Compound  Case  Theory  Remark  Result
amorphous HfO2 with 6.7 OH per nm²  bis(cyclopentadienyl)dimethylhafnium adsorbed on a full inhibitor layer of trimethoxy(propyl)silane (bound by Si(nPr)(OMe)3 + H* → SiC5H13O2* + CH4O; 2.5 per nm²), 1.19 nm² cell  transition-state theory on r2SCAN+rVV10  not checked against measurements; one patch of a glass that a learned potential made; with estimated vibrations  molecular desorption activation energy from the local Arrhenius slope at 250 °C 0.55 eV; log10 of the frequency factor for molecular desorption in s⁻¹ at 250 °C 17.8; common logarithm of k_des in s⁻¹ for the molecularly adsorbed species leaving intact at 150 °C 11.2; common logarithm of k_des in s⁻¹ for the molecularly adsorbed species leaving intact at 250 °C 12.5
bare Mo(110)  MoCl5 adsorbed on a full inhibitor layer of 3-hexyne (bound by hexyne → C6H9* + ½ H2; 3.3 per nm²), 1.54 nm² cell  transition-state theory on rev-vdW-DF2//r2SCAN+rVV10  not checked against measurements; each molecule is taken to wait as the bound ion; the adsorbed precursor is ionized, so this holds only at about one per cell; with estimated vibrations  molecular desorption activation energy from the local Arrhenius slope at 400 °C 1.15 eV; common logarithm of k_des in s⁻¹ for the molecularly adsorbed species leaving intact at 250 °C 5.8; common logarithm of k_des in s⁻¹ for the molecularly adsorbed species leaving intact at 400 °C 8.3; common logarithm of k_des in s⁻¹ for the molecularly adsorbed species leaving intact at 550 °C 9.8
amorphous SiO2 with 4.1 OH per nm²  HfCl4 adsorbed on a full inhibitor layer of butyl(dimethylamino)dimethylsilane (bound by SiMe2(nBu)(NMe2) + H* → SiC6H15* + C2H7N; 2.1 per nm²), 1.45 nm² cell  transition-state theory on HSE06-D3(BJ)//r2SCAN+rVV10  not checked against measurements; one patch of a glass that a learned potential made; the slab has a lower form; with estimated vibrations  molecular desorption activation energy from the local Arrhenius slope at 250 °C 0.94 eV; common logarithm of k_des in s⁻¹ for the molecularly adsorbed species leaving intact at 150 °C 6.1; common logarithm of k_des in s⁻¹ for the molecularly adsorbed species leaving intact at 250 °C 8.3; common logarithm of k_des in s⁻¹ for the molecularly adsorbed species leaving intact at 350 °C 9.7
amorphous Si3N4 film surface with NH2 and NH site densities of 4.3 and 4.3 nm⁻², respectively  bis(ethylcyclopentadienyl)ruthenium adsorbed on a full inhibitor layer of dichlorodimethylsilane (bound by SiMe2Cl2 + H* → SiC2H6Cl* + HCl; 2.6 per nm²), less one molecule per cell,, 1.16 nm² surface unit cell  transition-state theory on ωB97M-V//r2SCAN+rVV10  not checked against measurements; one patch of a glass that a learned potential made; the slab has a lower form; with estimated vibrations  molecular desorption activation energy from the local Arrhenius slope at 250 °C 0.96 eV; common logarithm of k_des in s⁻¹ for the molecularly adsorbed species leaving intact at 150 °C 6.7; common logarithm of k_des in s⁻¹ for the molecularly adsorbed species leaving intact at 250 °C 9.0; common logarithm of k_des in s⁻¹ for the molecularly adsorbed species leaving intact at 350 °C 10.4
clean tungsten (110) surface  H2O adsorbed on a full inhibitor layer of hexafluoroacetylacetone (enol) (bound by Hhfac → C5HO2F6* + ½ H2; 2.0 per nm²), 1.48 nm² surface unit cell  transition-state theory on optB88-vdW//r2SCAN+rVV10  r2SCAN+rVV10 missed its lab check on layers' densities and losses  molecular desorption activation energy from the local Arrhenius slope at 250 °C 0.92 eV; common logarithm of k_des in s⁻¹ for the molecularly adsorbed species leaving intact at 150 °C 5.2; common logarithm of k_des in s⁻¹ for the molecularly adsorbed species leaving intact at 250 °C 7.3; common logarithm of k_des in s⁻¹ for the molecularly adsorbed species leaving intact at 350 °C 8.7; common logarithm of k_des in s⁻¹ for the molecularly adsorbed species leaving intact at 450 °C 9.7
bare Ru(0001)  bis(ethylcyclopentadienyl)ruthenium adsorbed on a full inhibitor layer of (dimethylamino)trimethylsilane (bound by SiMe3(NMe2) → SiC5H14N* + ½ H2; 1.9 per nm²), less one molecule per cell,, 1.57 nm² cell  transition-state theory on optB88-vdW//r2SCAN+rVV10  not checked against measurements; with estimated vibrations  molecular desorption activation energy from the local Arrhenius slope at 250 °C 1.13 eV; common logarithm of k_des in s⁻¹ for the molecularly adsorbed species leaving intact at 150 °C 5.0; common logarithm of k_des in s⁻¹ for the molecularly adsorbed species leaving intact at 250 °C 7.6; common logarithm of k_des in s⁻¹ for the molecularly adsorbed species leaving intact at 350 °C 9.3
clean copper (111) surface  RuO4 adsorbed on a full inhibitor layer of diethyl sulfide (bound by Et2S → C4H9S* + ½ H2; 2.7 per nm²), 1.48 nm² surface unit cell  transition-state theory on r2SCAN+rVV10  not checked against measurements; the inhibitors move aside, over an unknown barrier; with estimated vibrations  molecular desorption activation energy from the local Arrhenius slope at 250 °C 3.71 eV; log10 of the frequency factor for molecular desorption in s⁻¹ at 250 °C 17.0; common logarithm of k_des in s⁻¹ for the molecularly adsorbed species leaving intact at 150 °C -27.2; common logarithm of k_des in s⁻¹ for the molecularly adsorbed species leaving intact at 250 °C -18.7; common logarithm of k_des in s⁻¹ for the molecularly adsorbed species leaving intact at 350 °C -13.0
native oxide of Co metal (wurtzite CoO(0001) model, 5.7 bridging OH groups per nm²)  MoCl5 adsorbed on a full inhibitor layer of acetylacetone (enol) (bound by Hacac + OH* → C5H7O2* + H2O; 2.8 per nm²), less one molecule per cell,, 1.40 nm² surface unit cell  transition-state theory on rev-vdW-DF2//r2SCAN+rVV10  not checked against measurements; a surface atom is drawn up, over an unknown barrier; its electronic state is in doubt; this method nearly closes the oxide's gap; with estimated vibrations  molecular desorption activation energy from the local Arrhenius slope at 400 °C 3.98 eV; common logarithm of k_des in s⁻¹ for the molecularly adsorbed species leaving intact at 250 °C -20.7; common logarithm of k_des in s⁻¹ for the molecularly adsorbed species leaving intact at 400 °C -12.1; common logarithm of k_des in s⁻¹ for the molecularly adsorbed species leaving intact at 550 °C -6.7
clean cobalt (0001) surface  tetrakis(dimethylamido)molybdenum adsorbed, 0.84 nm² surface unit cell  transition-state theory on rev-vdW-DF2//r2SCAN+rVV10  this method missed its lab check on desorption; crowded by its periodic images  molecular desorption activation energy from the local Arrhenius slope at 250 °C 2.43 eV; common logarithm of k_des in s⁻¹ for the molecularly adsorbed species leaving intact at 150 °C -6.4; common logarithm of k_des in s⁻¹ for the molecularly adsorbed species leaving intact at 250 °C -0.9; common logarithm of k_des in s⁻¹ for the molecularly adsorbed species leaving intact at 350 °C 2.8; common logarithm of k_des in s⁻¹ for the molecularly adsorbed species leaving intact at 450 °C 5.5
amorphous Al2O3 with 7.2 OH per nm²  pinacolborane adsorbed, 1.11 nm² cell  transition-state theory on rev-vdW-DF2//r2SCAN+rVV10  not checked against measurements; includes a surface proton's move; one patch of a glass that a learned potential made; the slab has a lower form  molecular desorption activation energy from the local Arrhenius slope at 250 °C 1.00 eV; common logarithm of k_des in s⁻¹ for the molecularly adsorbed species leaving intact at 150 °C 6.6; common logarithm of k_des in s⁻¹ for the molecularly adsorbed species leaving intact at 250 °C 8.9; common logarithm of k_des in s⁻¹ for the molecularly adsorbed species leaving intact at 350 °C 10.4; common logarithm of k_des in s⁻¹ for the molecularly adsorbed species leaving intact at 450 °C 11.5
clean (100) surface of TiN  pivalic acid adsorbed, 1.16 nm² surface unit cell  transition-state theory on r2SCAN+rVV10  not checked against measurements  molecular desorption activation energy from the local Arrhenius slope at 250 °C 1.31 eV; log10 of the frequency factor for molecular desorption in s⁻¹ at 250 °C 17.8; common logarithm of k_des in s⁻¹ for the molecularly adsorbed species leaving intact at 150 °C 2.2; common logarithm of k_des in s⁻¹ for the molecularly adsorbed species leaving intact at 250 °C 5.2; common logarithm of k_des in s⁻¹ for the molecularly adsorbed species leaving intact at 350 °C 7.2; common logarithm of k_des in s⁻¹ for the molecularly adsorbed species leaving intact at 450 °C 8.7
non-crystalline TiO2 with 4.1 surface OH groups per square nanometer  RuO4 adsorbed, 1.46 nm² surface unit cell  transition-state theory on ωB97M-V//r2SCAN+rVV10  not checked against measurements; one patch of a glass that a learned potential made  molecular desorption activation energy from the local Arrhenius slope at 250 °C 0.48 eV; common logarithm of k_des in s⁻¹ for the molecularly adsorbed species leaving intact at 150 °C 10.5; common logarithm of k_des in s⁻¹ for the molecularly adsorbed species leaving intact at 250 °C 11.6; common logarithm of k_des in s⁻¹ for the molecularly adsorbed species leaving intact at 350 °C 12.3; common logarithm of k_des in s⁻¹ for the molecularly adsorbed species leaving intact at 450 °C 12.8
AlN(0001) with three NH2 and one NH3 per four surface Al atoms  (cyclopentadienyl)tris(dimethylamido)hafnium adsorbed, 1.00 nm² surface unit cell  transition-state theory on ωB97M-V//r2SCAN+rVV10  not checked against measurements; the polar slab has an unscreened field  molecular desorption activation energy from the local Arrhenius slope at 250 °C 0.80 eV; common logarithm of k_des in s⁻¹ for the molecularly adsorbed species leaving intact at 150 °C 9.6; common logarithm of k_des in s⁻¹ for the molecularly adsorbed species leaving intact at 250 °C 11.4; common logarithm of k_des in s⁻¹ for the molecularly adsorbed species leaving intact at 350 °C 12.7
clean platinum (111) surface  tricarbonyl(trimethylenemethane)ruthenium adsorbed on a full inhibitor layer of bis(dimethylamino)dimethylsilane (bound by SiMe2(NMe2)2 → SiC6H17N2* + ½ H2; 1.2 per nm²), less one molecule per cell,, 1.67 nm² surface unit cell  transition-state theory on rev-vdW-DF2//r2SCAN+rVV10  not checked against measurements; with estimated vibrations  molecular desorption activation energy from the local Arrhenius slope at 250 °C 3.35 eV; common logarithm of k_des in s⁻¹ for the molecularly adsorbed species leaving intact at 150 °C -21.1; common logarithm of k_des in s⁻¹ for the molecularly adsorbed species leaving intact at 250 °C -13.4; common logarithm of k_des in s⁻¹ for the molecularly adsorbed species leaving intact at 350 °C -8.3
non-crystalline Ta2O5 with 4.7 surface OH groups per square nanometer  HfCl4 adsorbed on a full inhibitor layer of butylphosphonic acid (bound by BuPO3H2 + OH* → PC4H10O3* + H2O; 4.7 per nm²), less one molecule per cell,, 1.27 nm² surface unit cell  transition-state theory on r2SCAN+rVV10  not checked against measurements; one patch of a glass that a learned potential made; the reference layer relaxed to a lower form; the slab has a lower form; with estimated vibrations  molecular desorption activation energy from the local Arrhenius slope at 250 °C 1.67 eV; log10 of the frequency factor for molecular desorption in s⁻¹ at 250 °C 17.5; common logarithm of k_des in s⁻¹ for the molecularly adsorbed species leaving intact at 150 °C -2.4; common logarithm of k_des in s⁻¹ for the molecularly adsorbed species leaving intact at 250 °C 1.4; common logarithm of k_des in s⁻¹ for the molecularly adsorbed species leaving intact at 350 °C 3.9
Cu2O(100) with 5.6×10¹⁴ cm⁻² bridging OH (copper native oxide model)  MoCl5 adsorbed on a full inhibitor layer of butanethiol (bound by BuSH + OH* → C4H9S* + H2O; 5.6 per nm²), 1.43 nm² surface unit cell  transition-state theory on optB88-vdW//r2SCAN+rVV10  not checked against measurements; the adsorbed precursor is ionized, so this holds only at about one per cell; with estimated vibrations  molecular desorption activation energy from the local Arrhenius slope at 400 °C 0.84 eV; common logarithm of k_des in s⁻¹ for the molecularly adsorbed species leaving intact at 250 °C 8.4; common logarithm of k_des in s⁻¹ for the molecularly adsorbed species leaving intact at 400 °C 10.2; common logarithm of k_des in s⁻¹ for the molecularly adsorbed species leaving intact at 550 °C 11.4